Calculated properties

crystal	space group	method	result
Ni2Fe3W(PO4)6	R3, no. 146	r2SCAN+U	site-resolved magnetic moment (W) 0.44 Bohr magnetons
PdCu3Au4	P4/mmm, no. 123	r2SCAN	ε″ (interband, 3 eV) 8.0; ε″ (interband, 5 eV) 4.9
Y2NiSn	P2_1/m, no. 11	r2SCAN	shear modulus G 35.4 GPa; Young's modulus (Y) 91.6 GPa; Poisson's ratio 0.30; crystal density 6.11 g/cc; bulk modulus B 74.0 GPa; universal anisotropic index 1.5
In2AlAsSe3	Cm	r2SCAN + spin-orbit coupling	SOC-induced valence-band spin splitting 1 meV; spin-orbit-induced spin splitting in the conduction band 0.00 meV; conduction band spin splitting parameter αc 0.14 eV Å
Pb15TiO17	Pmm2, no. 25	r2SCAN+rVV10	O 2p orbital occupancy per atom 4.9; mean energy of the filled oxygen 2p states measured from the valence band edge -2.85 eV
GdCuSb2	P4/nmm, no. 129	r2SCAN	maximum spin moment within an atomic sphere 7.09 Bohr magnetons
Ba8Bi5S	I-4, no. 82	r2SCAN+rVV10	minimum Ba–S interatomic distance 3.31 Å; minimum Ba–Bi interatomic distance 3.48 Å
Fe6CoAl	P4/mmm	r2SCAN	shear modulus G 90.2 GPa; Young's modulus (Y) 231 GPa; Poisson's ratio 0.28; crystal density 7.37 g/cc; bulk modulus B 174 GPa; universal anisotropic index 1.3